DFT results

Q: What does r2SCAN meta-GGA give for SrNi$_{2}$Zn$_{3}$ (space group No. 191)?
A: The atomic volume is 16 A^3/atom.